DFT results

crystal	space group	case	functional	result
CuHg2InTe4	#8	+3.6% isotropic strain within the (010) plane	r²SCAN	lowest optical phonon at the zone centre (negative if imaginary) 21.76 cm⁻¹
CsNaSeF6	#149	+2% isotropic strain within the (0001) plane	r²SCAN	lowest optical phonon at the zone centre (negative if imaginary) 20.34 cm⁻¹; mean electronic relative permittivity 2.065; long-wavelength refractive index (mean over directions) 1.437; birefringence (extraordinary less ordinary index) -0.008
CuZn2GaTe4	#121	+1.6% isotropic strain within the (100) plane	Hartree-Fock	lowest optical phonon at the zone centre (negative if imaginary) 59.06 cm⁻¹
MgLiVO4	Cmcm	at 5 GPa	r²SCAN	lowest optical phonon at the zone centre (negative if imaginary) 113.3 cm⁻¹
hcp cobalt	-	ε_[1-100] = -1%, uniaxial	PET-OMat-S (machine-learned potential)	lowest optical phonon at the zone centre (negative if imaginary) 153.4 cm⁻¹
wurtzite-stannite MgCu2SiS4	-	-3.6% biaxial (010) strain at constant perpendicular cell length	GGA-PBEsol	lowest optical phonon at the zone centre (negative if imaginary) 45.00 cm⁻¹; mean electronic relative permittivity 7.031; long-wavelength refractive index (mean over directions) 2.652
YGeS	#129	-	r²SCAN	lowest optical phonon at the zone centre (negative if imaginary) 78.98 cm⁻¹
FrK2I2Br	#8	-	GGA-PBEsol	lowest optical phonon at the zone centre (negative if imaginary) 22.69 cm⁻¹; mean electronic relative permittivity 2.913; long-wavelength refractive index (mean over directions) 1.707
Tl2ICl	#38	-1% isotropic strain within the (001) plane	rVV10	lowest optical phonon at the zone centre (negative if imaginary) 17.31 cm⁻¹
AlInGaBAs4	Pm	at 1.5 GPa	r²SCAN	lowest optical phonon at the zone centre (negative if imaginary) 58.41 cm⁻¹
Ca2RuNi2	#71	-	PET-OMat-S (machine-learned potential)	lowest optical phonon at the zone centre (negative if imaginary) 127.0 cm⁻¹
MgLaNi2P2	#164	-	SevenNet-l3i5 (machine-learned potential)	lowest optical phonon at the zone centre (negative if imaginary) 99.46 cm⁻¹
CrB-type nickel monoboride	-	+1.5% shear, axes [010] and [100]	HSE	lowest optical phonon at the zone centre (negative if imaginary) 201.1 cm⁻¹
Pb4Cd2S3Se3	#12	-	r²SCAN	lowest optical phonon at the zone centre (negative if imaginary) -40.62 cm⁻¹
Y4As3Sb	#65	-	PET-OMat-S (machine-learned potential)	lowest optical phonon at the zone centre (negative if imaginary) 81.87 cm⁻¹
YHfAu4	#123	-	GGA-PBEsol	lowest optical phonon at the zone centre (negative if imaginary) 62.60 cm⁻¹; resistivity from phonons at 300 K (in the basal plane) 12.69 μΩ cm; resistivity from phonons at 300 K (along c) 40.43 μΩ cm; electron-phonon coupling constant λ 0.207; electrons' mean free path at 300 K 14.59 nm
Cd2Sn2SSe3	#156	-	GGA-PBEsol	lowest optical phonon at the zone centre (negative if imaginary) -26.91 cm⁻¹
Ca3SiO	#74	-1% isotropic strain within the (001) plane	HSE	lowest optical phonon at the zone centre (negative if imaginary) 19.31 cm⁻¹
Y2Rh4AlGa3	#38	-	r²SCAN	lowest optical phonon at the zone centre (negative if imaginary) 68.08 cm⁻¹
Y2ZrNiCu2Al3	Amm2	-	GGA-PBEsol	lowest optical phonon at the zone centre (negative if imaginary) 115.9 cm⁻¹; electron-phonon coupling constant λ 0.569; electrons' mean free path at 300 K 2.991 nm
KPbSb	#186	-	DFT-LDA	lowest optical phonon at the zone centre (negative if imaginary) 29.89 cm⁻¹
CsKWO2F4	#8	+1.5% isotropic strain within the (001) plane	GGA-PBEsol	lowest optical phonon at the zone centre (negative if imaginary) 28.84 cm⁻¹; mean electronic relative permittivity 2.510; long-wavelength refractive index (mean over directions) 1.584
Sn3SeS5	#156	-	PET-MAD-S 1.6+D3(BJ) (machine-learned potential)	lowest optical phonon at the zone centre (negative if imaginary) 23.27 cm⁻¹
Ca2MoInN	#123	-	PET-OMat-S (machine-learned potential)	lowest optical phonon at the zone centre (negative if imaginary) 17.82 cm⁻¹